Simulation summary

With DFT-r2SCAN, we obtain for orthorhombic Li$_{2}$MnN$_{2}$ (Ibam) a shear modulus of 51 GPa and a Young's modulus of 130 GPa.

With DFT-r2SCAN, we obtain for Cu2HgSiSe3S (Pmn21) a shear modulus of 27 GPa and a Young's modulus of 71 GPa.

Calculations on tetragonal MgO$_{7}$Rb$_{2}$V$_{2}$ (P$\bar{4}$2$_{1}$m) with r²SCAN+U yield a shear modulus of 19 GPa and a Young's modulus of 50 GPa.

Calculations on cubic GaN$_{4}$Sc$_{3}$ (Pm$\bar{3}$m) with r²SCAN+rVV10 yield a shear modulus of 160 GPa and a Young's modulus of 384 GPa.

Calculations on orthorhombic O$_{13}$Re$_{2}$S$_{2}$ (Pba2) with r²SCAN+rVV10 yield a shear modulus of 19 GPa and a Young's modulus of 45 GPa.

With DFT-r2SCAN, we obtain for tetragonal Ga$_{2}$MoO$_{6}$ (P4$_{2}$/mnm) a shear modulus of 104 GPa and a Young's modulus of 269 GPa.

With DFT-r2SCAN, we obtain for cubic Al$_{4}$GeS$_{4}$ (Pa$\bar{3}$) a shear modulus of 33 GPa and a Young's modulus of 79 GPa.

With DFT-r2SCAN, we obtain for monoclinic FeLa$_{28}$Pd$_{11}$ (Cm) a shear modulus of 13 GPa and a Young's modulus of 34 GPa.

With r²SCAN+rVV10, we obtain for orthorhombic NaInCl$_{4}$ (sodium tetrachloroindate) (Pbcn) a shear modulus of 10 GPa and a Young's modulus of 27 GPa.

With DFT-r2SCAN, we obtain for trigonal C$_{2}$O$_{4}$Ti$_{9}$ (P$\bar{3}$c1) a shear modulus of 124 GPa and a Young's modulus of 312 GPa.

With DFT-r2SCAN, we obtain for tetragonal Ni$_{15}$Sn$_{4}$V (P4/mmm) a shear modulus of 93 GPa and a Young's modulus of 241 GPa.

Calculations on monoclinic AuI$_{4}$Li (P2$_{1}$/c) with r²SCAN+rVV10 yield a shear modulus of 9 GPa and a Young's modulus of 22 GPa.

With DFT-r2SCAN, we obtain for monoclinic Cl$_{4}$LiLu (P2/c) a shear modulus of 11 GPa and a Young's modulus of 28 GPa.

With r²SCAN+rVV10, we obtain for tetragonal BaLaSn (I4/mmm) a shear modulus of 19 GPa and a Young's modulus of 48 GPa.

Calculations on Y6TeO12 (R-3) with r²SCAN+rVV10 yield a shear modulus of 77 GPa and a Young's modulus of 199 GPa.

Calculations on cubic AgCoHf$_{4}$ (F$\bar{4}$3m) with DFT-r2SCAN yield a shear modulus of 46 GPa and a Young's modulus of 124 GPa.

Calculations on olivine-type CaGeMgO$_{4}$ with r²SCAN+rVV10 yield a shear modulus of 55 GPa and a Young's modulus of 141 GPa.

With DFT-PBEsol, we obtain for orthorhombic CdS$_{2}$Y$_{4}$ (Cmcm) a shear modulus of 33 GPa and a Young's modulus of 86 GPa.

With DFT-r2SCAN, we obtain for cubic Pb$_{3}$Th (Pm$\bar{3}$m) a shear modulus of 16 GPa and a Young's modulus of 46 GPa.

With DFT-r2SCAN, we obtain for In2AlSb3 (I-4m2) a shear modulus of 25 GPa and a Young's modulus of 65 GPa.

Calculations on orthorhombic AuBeTa (Pnma) with DFT-r2SCAN yield a shear modulus of 114 GPa and a Young's modulus of 288 GPa.

With DFT-r2SCAN, we obtain for monoclinic Al$_{2}$GaInO$_{6}$ (C2/c) a shear modulus of 66 GPa and a Young's modulus of 168 GPa.

Calculations on hexagonal Ag$_{6}$GaMg$_{2}$ (P$\bar{6}$2m) with r²SCAN+rVV10 yield a shear modulus of 35 GPa and a Young's modulus of 93 GPa.

Calculations on alpha-scandium oxyhydroxide (Pnma) with r²SCAN+rVV10 yield a shear modulus of 61 GPa and a Young's modulus of 155 GPa.